crystal	space group	theory	K0 [GPa]
In3As2P	P3m1, #156	PBE+D3	55